Simulation summary

With rev-vdW-DF2, we obtain for the band of the symmetric Si-Cl stretch of Cl bonded to Si (mixed with the motion of the slab's own bonds; Si-Si stretch of Si bonded to three Cl and Si; one mode per cell) at the reacting site after the step SiHCl3(g) → SiCl3* + H* (at the two atoms of one dimer (bare Si and bare Si)) on pristine Si(001)(2×1) (2.4 nm² cell) (remark: not checked against measurements; the product may have lower forms; less sure, as it couples to atoms that were held) an infrared intensity (per cell, field normal to the surface) of 4.6 km/mol.

With PBEsol, we obtain for the band of the O-H stretch of hydrogen-bonded OH bonded to Si (one mode per cell) at the reacting site before the step O-H* + O-Hf(NEtMe)3* → (O)2Hf(NEtMe)2* + HNEtMe (earlier: Hf(NEtMe)4 binds at O-H and loses NEtMe as HNEtMe) on a-SiO₂ with 4.1 surface OH sites per nm² (1.5 nm² cell) (remark: not checked against measurements; one small patch, and a learned potential made the glass) an infrared intensity (per cell, field normal to the surface) of 730 km/mol.

With PBEsol, we obtain for the band of the antisymmetric N-H stretch of NH2 bonded to Si (one mode per cell) at the reacting site before the step N-MoF5* + NH3 → N-MoF4(NH2)* + HF (earlier: MoF6 binds at N-H and loses F as HF; one surface proton had also moved) on β-Si₃N₄(0001) covered with NH₂ (6.0 nm⁻²) and NH (6.0 nm⁻²) (1.5 nm² cell) (remark: not checked against measurements; rough, from few k-points) an infrared intensity (per cell, summed over both in-plane directions) of 64 km/mol.

With rev-vdW-DF2, we obtain for the band of the wag of NH2 bonded to Al (mixed with the torsion of NH2 bonded to Al; 5 modes per cell) at the reacting site before the step N-H* + HfCl4 → N-HfCl3* + HCl on AlN(10-10) surface with each top-layer Al capped by one NH₂ and each top-layer N by one H (0.9 nm² cell) (remark: not checked against measurements; less sure, as it couples to atoms that were held) an infrared intensity (per cell, field normal to the surface) of 0.4 km/mol.

Calculations on the band of the bend of OH bonded to two Al (mixed with the bend of OH bonded to two Al and Hf; the higher in wavenumber of 2 such; 5 modes per cell) at the reacting site after the step O-H* + HfI4 → O-HfI3* + HI on hydroxylated α-Al₂O₃(0001) (15.3 bridging OH/nm²) (1.4 nm² cell) with PBEsol (remark: not checked against measurements; the product may have lower forms; rough, from few k-points) yield an infrared intensity (per cell, summed over both in-plane directions) of 1000 km/mol.

Calculations on the band of the in-plane vibration of H bonded to three Ru (the lower in wavenumber of 2 such; one mode per cell) at the reacting site after the step NH3 → NH2* + H* (NH3 dissociates at a bond to H) on bare ruthenium (0001) substrate (1.0 nm² cell) with rev-vdW-DF2 (remark: not checked against measurements; the product may have lower forms) yield an infrared intensity (per cell, field normal to the surface) of 0.1 km/mol.